DFT results

- gaseous InH3(OMe2), name: (dimethyl ether)trihydridoindium: ωB97X-D3(BJ) In-H distance (center to ligand) 1.730 Å, In-O distance 2.358 Å, smallest H-In-H angle 118 degrees, largest H-In-H angle 121 degrees, smallest H-In-O angle 93 degrees, largest H-In-O angle 96 degrees
- cubic perovskite SrTiO3, As_{O} defect: DD-RSH-CAM distance from the As atom to its nearest neighbour, Ti (charge -1) 2.26 Å, displacement of the As atom from the lattice site (charge -1) 0.15 Å
- clean vicinal Si(001)-2×1 with rebonded SB steps, reaction GeCl2(g) → GeCl2* (addition to dangling bonds; the Ge atom bridges the two sites) at the two atoms of the upper terrace's last dimer (bare Si and bare Si), 4.73 nm² cell: rev-vdW-DF2//r2SCAN+rVV10 (remark: not checked against measurements; other bonds change too; the steps were kept buckled, though a level form with spins is lower in some methods) reaction energy (from the separated reactants to the product) -1.36 eV
- third intermediate in the aqueous cleavage of the Si-N bond of Si(NH2)3-N(SiH3)2 (a cluster model of silicon nitride) by HF2⁻ with NH4⁺, 3 further explicit waters, etchant at 1 mol/L, its parts already together, associative path; at this point: adduct: ωB97M-V/SMD//B3LYP-D4 Si-N Wiberg bond order (bond to the leaving group) 0.60, intrinsic atomic orbital charge on the central Si 1.79 e, intrinsic atomic orbital charge on the leaving N -1.32 e
- monoclinic HfO2 (P21/c), C on Hf's site: DD-RSH-CAM (remark: this charge state isn't settled) distance from the C atom to its nearest neighbour, O (charge +4) 1.23 Å, displacement of the C atom from the lattice site (charge +4) 0.71 Å, distance from the C atom to its nearest neighbour, O (charge +3) 1.26 Å, displacement of the C atom from the lattice site (charge +3) 1.37 Å, distance from the C atom to its nearest neighbour, O (charge +1) 1.26 Å, displacement of the C atom from the lattice site (charge +1) 1.32 Å
- amorphous SiO2 surface with Si-CH3 species at an areal density of 4.1 nm⁻², C atom (in a molecule with no bond to the surface; bonded to H and 2 C; one of 4 alike) of intact adsorbed benzotriazole, coverage 0.69 per nm²: r2SCAN ΔSCF on r2SCAN+rVV10 geometries (remark: not checked against measurements; one small patch, and a learned potential made the glass) core-level C 1s binding-energy shift (relative to C bonded to H and 2 C in gaseous benzotriazole, 1.38 and 1.41 Å from its heavy neighbours) -1.31 eV, initial-state part of the C 1s shift (relative to C bonded to H and 2 C in gaseous benzotriazole, 1.38 and 1.41 Å from its heavy neighbours) -0.47 eV, final-state (screening) part of the C 1s shift (relative to C bonded to H and 2 C in gaseous benzotriazole, 1.38 and 1.41 Å from its heavy neighbours) -0.84 eV
- MeOH adsorbed on bare rutile TiO2(110), coverage 0.87 per nm², intact: HSE06-D3//r2SCAN+rVV10 (remark: depends on the slab's thickness) adsorption energy (negative if bound) -1.32 eV
- amorphous In-Ga-Zn oxide (In:Ga:Zn = 1:2:1), Ga atom (bonded to 4 O; 2.86 Å from the defect) at interstitial H (charge -1; as a hydroxyl; nearest metals Ga at 2.3 Å, In at 2.5 Å, Ga at 2.6 Å, In at 2.8 Å and Ga at 2.9 Å): LAK on r2SCAN geometries (remark: such values missed their lab check; a learned potential made the glass; it may ionize in a larger cell; metals trap two of the electrons, and in HSE06 such forms are almost never as stable as charge +1; includes a lasting rearrangement of the glass) quadrupole coupling C_Q of ⁷¹Ga 18.1 MHz
- gas-phase DEA reaction BH(CO) + e⁻ → B(CO) + H⁻: ωB97M-V//ωB97X-D3(BJ) (remark: not checked against measurements) thermochemical threshold energy at 0 K 3.76 eV
- gaseous SnCl4(PH3), name: tetrachloro(phosphine)tin: PBE0-D3(BJ)//ωB97X-D3(BJ) (remark: not checked against measurements) vertical ionization energy 10.25 eV, vertical electron affinity 1.31 eV, adiabatic electron affinity 2.44 eV, anion vertical detachment energy 3.45 eV
- gas-phase conversion of SiH2I2 to SiH2INHNH2 via protonolysis by N2H4 with release of HI: transition-state theory with Eckart tunneling on ωB97M-V//ωB97X-D3(BJ) (remark: this method missed its lab check on rates) log10 of the rate constant in cm³ molecule⁻¹ s⁻¹ (100 °C, high-pressure limit) -15.7, log10 of the rate constant in cm³ molecule⁻¹ s⁻¹ (200 °C, high-pressure limit) -15.4, log10 of the rate constant in cm³ molecule⁻¹ s⁻¹ (300 °C, high-pressure limit) -15.3, log10 of the rate constant in cm³ molecule⁻¹ s⁻¹ (400 °C, high-pressure limit) -15.1
- the aqueous cleavage of the Si-O bond of Si(OH)2F-OH by HF, 3 further explicit waters, etchant at 1 mol/L, an alternative to the lowest path found, associative path: PBE0-D3(BJ)/SMD//B3LYP-D4 (remark: this method missed its lab check) Gibbs energy barrier at 25 °C (largest rise from the reactants or any minimum reached first) 45.8 kJ/mol
- near-interface O vacancy with added NH, for a-Al2O3 on a-InGaZnO4, 1.5 Å into the amorphous InGaZnO4 from interface 1: hybrid DFT (HSE06) (remark: one site in one model; the glass itself may hold the carrier; this method missed its lab check) transition level above valence band of amorphous InGaZnO4 (+2/0) 2.03 eV
- amorphous In-Ga-Zn oxide (In:Ga:Zn = 5:1:3), O atom (bonded to 2 Ga and 2 Zn at 1.87 to 2.27 Å), defect-free, quenched sample 2: DFT (r2SCAN) (remark: such values missed their lab check; a learned potential made the glass) quadrupole coupling C_Q of ¹⁷O 3.23 MHz, field-gradient asymmetry η 0.81
- Ru(0001), with a quarter layer of O in hcp hollows (2×2), surface Ru atom (bonded to H and 9 Ru, and to C of the adsorbate; 1.2 Å below the adsorbate-free surface's top heavy atom) beside intact adsorbed RuCp2, coverage 0.99 per nm²: r2SCAN ΔSCF on r2SCAN+rVV10 geometries (remark: its lab check passed, but had no case like this) core-level Ru 3d5/2 binding energy (from the Fermi level, calibrated to one measured line) 279.59 eV, core-level Ru 3d5/2 binding-energy shift (relative to the substrate's own line) -0.40 eV, initial-state part of the Ru 3d5/2 shift (relative to the substrate's own line) -0.39 eV, final-state (screening) part of the Ru 3d5/2 shift (relative to the substrate's own line) -0.01 eV
- baddeleyite (ZrO2), Pt_{Zr} defect: DD-RSH-CAM (remark: a charge may not be stable; the carriers may be the host's own) highest stable charge 2 e